First-principles data

## (001)-oriented Au2Ag8Zn surface in C2/m, 12.3 Å slab
PBEsol results
work function φ: 4.4 eV

## Ti6Al2C, (111)-oriented film, ca. 14 Å thick, in the ordered crystal's own setting, outermost Al sites occupied by In
r2SCAN results
remark: doubtful
work function φ: 4.3 eV

## W5Mo4, (100)-oriented film, ~9 Å thick, outermost W replaced by Ru
HSE06 results
work function φ: 3.9 eV

## Sc2HfPd3Ge3 in Amm2, (010) surface, 11.6 Å film
vdW-DF3-opt2 results
work function φ: 3.8 eV

## (100)-oriented Pd4Cu3Sn2 surface in C2/m, 8.0 Å slab
HSE06 results
work function φ: 4.4 eV

## (11-20)-oriented Mg6Pd2Zn surface in P-3m1, 9.2 Å slab
r2SCAN+SOC results
work function φ: 3.9 eV

## (111)-oriented UIr3 surface in Pm-3m, 11.6 Å slab
PBEsol results
work function φ: 4.4 eV

## (110)-oriented Ti2RuAu surface in P4/mmm, 4.3 Å slab
r2SCAN results
work function φ: 4.2 eV

## LuHCl, sheet
vdW-DF2 results
work function φ: 3.5 eV

## PdTeSe in P21/m, (010) surface, 7.8 Å film
r2SCAN results
work function φ: 4.8 eV

## (10-10)-oriented MgPdGa surface in P-62m, 21.3 Å slab
r2SCAN results
work function φ: 4.3 eV

## (11-20)-oriented Cu3Al surface in P3m1, 5.3 Å slab
rev-vdW-DF2 results
work function φ: 4.5 eV